Computed values

Crystal & Symmetry & Theory & Remark & Result \\
\hline
orthorhombic BaSi2 & Pnma & HSE06 with spin–orbit coupling & - & undoped carriers of each sign (600 K) 4.8e+14 per cm³; undoped carriers of each sign (900 K) 7.6e+16 per cm³ \\
Cu3AsSeS3 & No. 8 & r²SCAN with spin–orbit coupling & The undoped crystal's own electrons and holes change the coefficient by 10 μV/K or more up to 10²⁰ per cm³ at 300 K, up to 10²¹ at 600 K and up to 10²¹ at 900 K, and the second set's often at heavier doping and lower temperature too. Those values hang on the overlap, and on giving electrons and holes the same relaxation time. r2SCAN can close a real gap. HSE06 gives these bands a gap of 0.39 eV & undoped carriers of each sign (300 K) 1.3e+20 per cm³; undoped carriers of each sign (600 K) 2e+20 per cm³; undoped carriers of each sign (900 K) 3.3e+20 per cm³ \\
mixed-valence perovskite CsAuI3 & - & r²SCAN with spin–orbit coupling & The undoped crystal's own electrons and holes change the coefficient by 10 μV/K or more up to 10¹⁹ per cm³ at 600 K and up to 10¹⁹ at 900 K, and the second set's often at heavier doping and lower temperature too. Those values, of which some even have their sign reversed, hang on the gap, and on giving electrons and holes the same relaxation time. r2SCAN usually makes a gap too narrow. HSE06 gives these bands a gap of 0.73 eV & undoped carriers of each sign (300 K) 2.3e+15 per cm³; undoped carriers of each sign (600 K) 8.2e+17 per cm³; undoped carriers of each sign (900 K) 7.9e+18 per cm³ \\
AuGeAs & No. 5 & r²SCAN with spin–orbit coupling & The undoped crystal's own electrons and holes change the coefficient by 10 μV/K or more up to 10¹⁹ per cm³ at 600 K and up to 10²⁰ at 900 K, and the second set's often at heavier doping and lower temperature too. Those values hang on the gap, and on giving electrons and holes the same relaxation time. r2SCAN usually makes a gap too narrow. HSE06 gives these bands a gap of 0.46 eV & undoped carriers of each sign (300 K) 3.8e+16 per cm³; undoped carriers of each sign (600 K) 2.2e+18 per cm³; undoped carriers of each sign (900 K) 1.4e+19 per cm³ \\
Ag2CdGeS4 & No. 33 & r²SCAN with spin–orbit coupling & The undoped crystal's own electrons and holes change the coefficient by 10 μV/K or more up to 10¹⁸ per cm³ at 900 K, and the second set's often at heavier doping and lower temperature too. Those values hang on the gap, and on giving electrons and holes the same relaxation time. r2SCAN usually makes a gap too narrow. HSE06 gives these bands a gap of 2.00 eV & undoped carriers of each sign (900 K) 2e+16 per cm³ \\
Ag2SiTe3 & Cc & HSE06 with spin–orbit coupling & - & undoped carriers of each sign (600 K) 1.6e+15 per cm³; undoped carriers of each sign (900 K) 1.1e+17 per cm³ \\
HgP2 & No. 194 & HSE06 with spin–orbit coupling & - & undoped carriers of each sign (300 K) 3.6e+16 per cm³; undoped carriers of each sign (600 K) 1.6e+18 per cm³; undoped carriers of each sign (900 K) 8.8e+18 per cm³ \\
CaAuScSe3 & No. 11 & r²SCAN with spin–orbit coupling & The undoped crystal's own electrons and holes change the coefficient by 10 μV/K or more up to 10¹⁹ per cm³ at 300 K, up to 10²⁰ at 600 K and up to 10²⁰ at 900 K, and the second set's often at heavier doping and lower temperature too. Those values hang on the gap, and on giving electrons and holes the same relaxation time. r2SCAN usually makes a gap too narrow. HSE06 gives these bands a gap of 0.18 eV & undoped carriers of each sign (300 K) 1.5e+19 per cm³; undoped carriers of each sign (600 K) 5e+19 per cm³; undoped carriers of each sign (900 K) 9.1e+19 per cm³ \\
BaSb3 & C2/m & r²SCAN with spin–orbit coupling & The undoped crystal's own electrons and holes change the coefficient by 10 μV/K or more up to 10²⁰ per cm³ at 300 K, up to 10²⁰ at 600 K and up to 10²¹ at 900 K, and the second set's often at heavier doping and lower temperature too. Those values, of which some even have their sign reversed, hang on the overlap, and on giving electrons and holes the same relaxation time. r2SCAN can close a real gap. HSE06 gives these bands no gap & undoped carriers of each sign (300 K) 2.9e+20 per cm³; undoped carriers of each sign (600 K) 3.1e+20 per cm³; undoped carriers of each sign (900 K) 3.6e+20 per cm³ \\
ZnGaSnSb3 & No. 44 & r²SCAN with spin–orbit coupling & The undoped crystal's own electrons and holes change the coefficient by 10 μV/K or more up to 10¹⁹ per cm³ at 300 K, up to 10²⁰ at 600 K and up to 10²⁰ at 900 K, and the second set's often at heavier doping and lower temperature too. Those values, of which some even have their sign reversed, hang on the gap, and on giving electrons and holes the same relaxation time. r2SCAN can close a real gap & undoped carriers of each sign (300 K) 2.8e+18 per cm³; undoped carriers of each sign (600 K) 1.3e+19 per cm³; undoped carriers of each sign (900 K) 3.2e+19 per cm³ \\
NdPdAs & No. 194 & r²SCAN with spin–orbit coupling & The undoped crystal's own electrons and holes change the coefficient by 10 μV/K or more up to 10²⁰ per cm³ at 300 K, up to 10²¹ at 600 K and up to 10²¹ at 900 K, and the second set's often at heavier doping and lower temperature too. Those values, of which some even have their sign reversed, hang on the overlap, and on giving electrons and holes the same relaxation time. r2SCAN can close a real gap. In the DFT code and without spin-orbit coupling, HSE06 gives these bands no gap & undoped carriers of each sign (300 K) 6.9e+20 per cm³; undoped carriers of each sign (600 K) 7.7e+20 per cm³; undoped carriers of each sign (900 K) 8.8e+20 per cm³ \\
La5Pb3P & P63/mcm & r²SCAN with spin–orbit coupling & The undoped crystal's own electrons and holes change the coefficient by 10 μV/K or more up to 10²⁰ per cm³ at 300 K, up to 10²¹ at 600 K and up to 10²¹ at 900 K, and the second set's often at heavier doping and lower temperature too. Those values, of which some even have their sign reversed, hang on the gap, and on giving electrons and holes the same relaxation time. r2SCAN can close a real gap. HSE06 gives these bands no gap & undoped carriers of each sign (300 K) 5.8e+19 per cm³; undoped carriers of each sign (600 K) 2.1e+20 per cm³; undoped carriers of each sign (900 K) 4.5e+20 per cm³ \\
C11H9CuIN3O & No. 2 & r²SCAN with spin–orbit coupling & The undoped crystal's own electrons and holes change the coefficient by 10 μV/K or more up to 10¹⁹ per cm³ at 900 K, and the second set's often at heavier doping and lower temperature too. Those values, of which some even have their sign reversed, hang on the gap, and on giving electrons and holes the same relaxation time. r2SCAN usually makes a gap too narrow. HSE06 gives these bands a gap of 2.62 eV; The holes are so heavy that they may hop rather than move in bands, which the calculation assumes & undoped carriers of each sign (900 K) 4.4e+17 per cm³ \\
Rb2Pd3S4 & No. 69 & r²SCAN with spin–orbit coupling & The undoped crystal's own electrons and holes change the coefficient by 10 μV/K or more up to 10¹⁸ per cm³ at 900 K, and the second set's often at heavier doping and lower temperature too. Those values hang on the gap, and on giving electrons and holes the same relaxation time. r2SCAN usually makes a gap too narrow. HSE06 gives these bands a gap of 2.20 eV & undoped carriers of each sign (900 K) 1.8e+17 per cm³ \\
YIrGe2 & No. 71 & HSE06 with spin–orbit coupling & - & undoped carriers of each sign (300 K) 4.1e+21 per cm³; undoped carriers of each sign (600 K) 4.1e+21 per cm³; undoped carriers of each sign (900 K) 4.1e+21 per cm³ \\
CdGeAsP & No. 24 & HSE06 with spin–orbit coupling & - & undoped carriers of each sign (600 K) 2e+14 per cm³; undoped carriers of each sign (900 K) 1.6e+16 per cm³ \\
lithium monoarsenide & No. 14 & HSE06 with spin–orbit coupling & - & undoped carriers of each sign (600 K) 5.8e+15 per cm³; undoped carriers of each sign (900 K) 2.7e+17 per cm³ \\
Rb2PtTe2 & No. 71 & HSE06 with spin–orbit coupling & - & undoped carriers of each sign (900 K) 1.4e+16 per cm³ \\
BaNi2S4 & P21/m & r²SCAN with spin–orbit coupling & The undoped crystal's own electrons and holes change the coefficient by 10 μV/K or more up to 10¹⁸ per cm³ at 600 K and up to 10²⁰ at 900 K, and the second set's often at heavier doping and lower temperature too. Those values, of which some even have their sign reversed, hang on the gap, and on giving electrons and holes the same relaxation time. r2SCAN usually makes a gap too narrow. HSE06 gives these bands a gap of 1.95 eV & undoped carriers of each sign (600 K) 2.4e+17 per cm³; undoped carriers of each sign (900 K) 5.7e+18 per cm³ \\
pyrite-type palladium diantimonide & - & HSE06 with spin–orbit coupling & - & undoped carriers of each sign (300 K) 7.5e+20 per cm³; undoped carriers of each sign (600 K) 8.2e+20 per cm³; undoped carriers of each sign (900 K) 9.2e+20 per cm³ \\
BaYCuS3 & No. 63 & r²SCAN with spin–orbit coupling & - & undoped carriers of each sign (900 K) 1.8e+16 per cm³ \\
CaSn4Te5 & No. 71 & HSE06 with spin–orbit coupling & - & undoped carriers of each sign (300 K) 7.4e+14 per cm³; undoped carriers of each sign (600 K) 1.7e+17 per cm³; undoped carriers of each sign (900 K) 1.9e+18 per cm³ \\
Sr2ZnAsP & No. 36 & HSE06 with spin–orbit coupling & - & undoped carriers of each sign (900 K) 5.1e+15 per cm³ \\
Li2CeP2 & No. 164 & r²SCAN with spin–orbit coupling & The undoped crystal's own electrons and holes change the coefficient by 10 μV/K or more up to 10¹⁸ per cm³ at 600 K and up to 10¹⁹ at 900 K, and the second set's often at heavier doping and lower temperature too. Those values hang on the gap, and on giving electrons and holes the same relaxation time. r2SCAN usually makes a gap too narrow. HSE06 gives these bands a gap of 1.36 eV & undoped carriers of each sign (600 K) 8.9e+17 per cm³; undoped carriers of each sign (900 K) 2.4e+19 per cm³ \\
wurtz-stannite Cu2CdSiSe4 & - & r²SCAN with spin–orbit coupling & The undoped crystal's own electrons and holes change the coefficient by 10 μV/K or more up to 10¹⁸ per cm³ at 900 K, and the second set's often at heavier doping and lower temperature too. Those values hang on the gap, and on giving electrons and holes the same relaxation time. r2SCAN usually makes a gap too narrow. HSE06 gives these bands a gap of 1.53 eV & undoped carriers of each sign (600 K) 9.8e+15 per cm³; undoped carriers of each sign (900 K) 2.8e+17 per cm³ \\
Ba2NiPtO6 & No. 164 & r²SCAN+U with spin–orbit coupling & The undoped crystal's own electrons and holes change the coefficient by 10 μV/K or more up to 10¹⁹ per cm³ at 900 K, and the second set's often at heavier doping and lower temperature too. Those values, of which some even have their sign reversed, hang on the gap, and on giving electrons and holes the same relaxation time. HSE06 gives these bands a gap of 2.47 eV; The holes are so heavy that they may hop rather than move in bands, which the calculation assumes & undoped carriers of each sign (600 K) 9e+15 per cm³; undoped carriers of each sign (900 K) 8.6e+17 per cm³ \\
AuGe2S2 & No. 12 & r²SCAN with spin–orbit coupling & The undoped crystal's own electrons and holes change the coefficient by 10 μV/K or more up to 10²¹ per cm³ at 300 K, up to 10²¹ at 600 K and up to 10²¹ at 900 K, and the second set's often at heavier doping and lower temperature too. Those values hang on the overlap, and on giving electrons and holes the same relaxation time. r2SCAN can close a real gap. HSE06 gives these bands no gap & undoped carriers of each sign (300 K) 1.1e+21 per cm³; undoped carriers of each sign (600 K) 1.2e+21 per cm³; undoped carriers of each sign (900 K) 1.2e+21 per cm³ \\
β-sodium disulfide & - & r²SCAN with spin–orbit coupling & - & undoped carriers of each sign (900 K) 9.3e+15 per cm³ \\
ScSeS & No. 12 & HSE06 with spin–orbit coupling & - & undoped carriers of each sign (600 K) 1.3e+16 per cm³; undoped carriers of each sign (900 K) 5.4e+17 per cm³ \\
monoclinic arsenic triselenide & - & HSE06 with spin–orbit coupling & - & undoped carriers of each sign (900 K) 1.4e+15 per cm³ \\
YPtGe2 & No. 71 & r²SCAN with spin–orbit coupling & The undoped crystal's own electrons and holes change the coefficient by 10 μV/K or more up to 10²¹ per cm³ at 300 K, up to 10²¹ at 600 K and up to 10²¹ at 900 K, and the second set's often at heavier doping and lower temperature too. Those values hang on the overlap, and on giving electrons and holes the same relaxation time. HSE06 gives these bands no gap & undoped carriers of each sign (300 K) 3.2e+21 per cm³; undoped carriers of each sign (600 K) 3.2e+21 per cm³; undoped carriers of each sign (900 K) 3.3e+21 per cm³ \\
kesterite-type copper zinc germanium selenide & - & HSE06 with spin–orbit coupling & - & undoped carriers of each sign (600 K) 1e+15 per cm³; undoped carriers of each sign (900 K) 7e+16 per cm³ \\